Simulation summary

| Formula | System | Functional | Remark | Result |
|---|---|---|---|---|
| clean (110) surface of tungsten | inhibitor layer of butanethiol (bound by BuSH → C4H9* + S* + ½ H2), 1.48 nm² periodic slab model | r²SCAN+rVV10 | this method missed its lab check on layers' densities and losses; the first product reacted further; this form may be reached only by further steps | reaction energy per added molecule (from 0 to 0.7 per nm²) -4.52 eV; reaction energy per added molecule (from 0.7 to 1.3 per nm²) -4.72 eV; reaction energy per added molecule (from 1.3 to 2 per nm²) -4.53 eV; reaction energy per added molecule (from 2 to 2.7 per nm²) -3.91 eV; reaction energy per added molecule (from 2.7 to 3.4 per nm²) -2.60 eV |
| Si(111):H (1 H per topmost Si) | ordered monolayer of the alkene C10H20 (Si-H* + R-CH=CH2 → Si-CH2CH2R*, R = octyl) | r²SCAN+rVV10 on rev-vdW-DF2 geometries | not checked against measurements; a small difference, which magnifies errors | reaction energy per added molecule (on going from 3.13 to 3.91 per nm², negative if favourable) -2.6 eV; reaction energy per added molecule (on going from 3.91 to 5.21 per nm², negative if favourable) -0.2 eV |
| bare TiN(100) | inhibitor layer of butyltrihydroxysilane (bound by Si(nBu)(OH)3 → SiC4H11O3* + ½ H2), 1.78 nm² cell | r²SCAN+rVV10 | this method missed its lab check on layers' densities and losses; its electronic state is in doubt | reaction energy per added molecule (from 0 to 0.6 per nm²) -2.64 eV; reaction energy per added molecule (from 0.6 to 1.1 per nm²) -3.35 eV; reaction energy per added molecule (from 1.1 to 1.7 per nm²) -3.11 eV; reaction energy per added molecule (from 1.7 to 2.2 per nm²) -3.21 eV; reaction energy per added molecule (from 2.2 to 3.4 per nm²) -2.87 eV; reaction energy per added molecule (from 3.4 to 3.9 per nm²) -3.14 eV |
| pristine (111) face of Cu2O | ordered monolayer of the phosphonic acid C10H6F17O3P (R-PO(OH)2 → RPO3H* + H*, R = 1H,1H,2H,2H-perfluorodecyl, H* on a surface anion) | r²SCAN+rVV10 on rev-vdW-DF2 geometries | not checked against measurements; a non-stoichiometric surface may be more stable; a small difference, which magnifies errors; at one density or more, a proton has passed between the heads, so the equation gives their average form; at one density or more, includes a rearrangement of the surface; at one density or more, protons moved, so the layer isn't quite the equation's product | reaction energy per added molecule (on going from 1.61 to 2.15 per nm², negative if favourable) -3.8 eV |